Calculated properties

compound  space group  system  theory  remark  result
SnSi₃C₄  P3m1, No. 156  neutral Si on the C site (Si_C) (site 3 of 4), under -1.5% of biaxial strain in the (0001) plane (on the ordered crystal's own axes), 32-atom cell, from the pure elements  PBE+D3  doubtful: it includes the strain energy of another functional's geometry  formation energy E_f 4.05 eV
Al5P3Sb2  R3m  (11-20) surface, 6.1 Å film  DFT (PBE)  -  electron affinity 5.00 eV
(001)-oriented Ta₂NbC₃ surface  I4/mmm, No. 139  20.0 Å film  DFT (PBEsol)  -  DOS near E_F (about ±0.2 eV) 0.302 states/eV per atom
ScNbP₂Br₂  Pm, No. 6  freestanding sheet, 2 layers  PET-OMAD-S+D3(BJ) (machine-learned potential)  -  cleavage energy 0.68 J/m^2